| Formula | Symmetry | System | Theory | Remark | Result |
|---|---|---|---|---|---|
| Hg2Fr2F7 | C2/m, no. 12 | - | DFT-r2SCAN | - | plasma frequency ωp 1.73 eV; RMS Fermi velocity 2.93 ×10⁵ m/s; ρ0 × λ 48.5 ×10⁻¹⁶ Ω m²; lowest Drude plasma frequency 0.17 eV; maximum Drude plasma frequency 2.98 eV; ρλ product along the best axis 16.4 ×10⁻¹⁶ Ω m² |
| Ti2Pd2GaSb | I-42d | - | r2SCAN shifted to the HSE06 gap | - | refractive index for 589 nm light polarised normal to the c axis 4.96; RI at 589 nm (along c) 4.99 |
| AmCs3Sb2O6 | P-3m1, no. 164 | 121Sb Mössbauer spectrum | DFT-r2SCAN | - | Sb Mössbauer shift δ (w.r.t. InSb) 0.44 mm/s; Sb Mössbauer quadrupole coupling constant e²qQ 12.49 mm/s; principal EFG component Vzz at the Sb site -28.5 ×10²¹ V/m²; Sb-site field-gradient asymmetry parameter 0.00 |
| CdTlNaCl6 | P-31c, no. 163 | - | r2SCAN+rVV10 | - | energy above the convex hull 0.0 meV per atom; cohesive energy of the solid 2.79 eV atom⁻¹; crystallographic density Dx 3.97 g/cm³; formation energy with SOC -1.366 eV atom⁻¹ |
| MnRaS2 | Cmcm, no. 63 | - | r2SCAN+rVV10 shifted to the HSE06 gap | - | optical absorption edge at 1 μm⁻¹ (direct transitions only) 3.33 eV; theoretical E_onset − Eg 0.36 eV; optical absorption edge at 10 μm⁻¹ (direct transitions only) 3.78 eV; direct-transition absorption coefficient α(589 nm) 0.00 per μm; maximum theoretical PV efficiency for a 0.5-micrometer-thick absorber (direct absorption only) 2.3 % |
| AlGaCo2Fe2V2 | P-4m2, no. 115 | - | DFT-r2SCAN | - | elastic stiffness constant C11 345 GPa; elastic stiffness constant C12 71.3 GPa; elastic stiffness constant C13 128 GPa; elastic stiffness constant C33 291 GPa; elastic stiffness constant C44 142 GPa; elastic stiffness constant C66 100 GPa |
| Co3Cu3Te8 | R-3m, no. 166 | - | DFT-r2SCAN | - | magnetization M 0.00 μB per atom |
| PbC12N4H10Br2 | P-1, no. 2 | - | r2SCAN+rVV10 | - | effective electron mass at 15° to the [101] direction 1.4 mₑ; effective electron mass at 13° to the [1−1−1] direction 3.9 mₑ; effective electron mass at 28° to the [110] direction 14 mₑ |
| VUCeO6 | P-31c, no. 163 | - | r2SCAN+U | - | mean atomic volume 14.4 Å³/atom |
| ZrMnRbS3 | Cmcm, no. 63 | - | DFT-r2SCAN | - | D(EF) 0.22 per eV per atom |
| ZnIr4B3 | Pmmm, no. 47 | - | DFT-r2SCAN | - | B0 273 GPa |
| layered perovskite Ta2LaRbO7 | - | - | DFT-r2SCAN | - | SOC-corrected cohesive energy 6.79 eV atom⁻¹ |
| CrBeRbTe3 | Cmcm, no. 63 | - | r2SCAN+rVV10 | - | mean atomic volume 28.6 Å³/atom |
| Cu2KRb3P2 | Pm, no. 6 | - | r2SCAN+rVV10 | - | energy above the convex hull 3 meV per atom; cohesive energy of the solid 2.75 eV atom⁻¹; crystallographic density Dx 3.63 g/cm³ |
| PrTe2Se | Cmcm, no. 63 | - | r2SCAN+rVV10 | metallic, and in good metals electrons carry most of the heat | Pugh's ratio B/G 1.82; longitudinal acoustic velocity 3.51 km/s; speed of sound (transverse waves) 1.97 km/s; average sound speed v_avg 2.20 km/s; Debye temperature TD 212 K; κL,min 0.44 W m⁻¹ K⁻¹ |
| In2Mg2LaCa | P-3m1, no. 164 | - | DFT-r2SCAN | - | plasma frequency ωp 3.46 eV; RMS Fermi velocity 5.28 ×10⁵ m/s; ρ0 × λ 22.9 ×10⁻¹⁶ Ω m²; lowest Drude plasma frequency 3.17 eV; maximum Drude plasma frequency 3.98 eV; ρλ product along the best axis 17.5 ×10⁻¹⁶ Ω m² |